compound	system	method	remark	log10 of the uptake rate on W(110) over that on AlN (150 °C)	log10 of the uptake rate on W(110) over that on AlN (250 °C)	log10 of the uptake rate on W(110) over that on AlN (350 °C)
uncovered W(110) compared with a NH2/NH3 (3:1)-terminated AlN(0001) surface, one group per top Al atom	initial uptake of tetrakis(dimethylamido)hafnium after the inhibitor acetic acid (100 Pa; a layer with a one-molecule gap in each cell wherever it stays), p_precursor = 10 Pa	transition-state theory on r²SCAN+rVV10 (no better than guessing on published processes)	this method missed its lab check on sticking probabilities; first steps on ideal surfaces, not a film's selectivity; this approach missed its lab check on selectivity; uptake on W(110) is rough	-21.1	-17.5	-15.1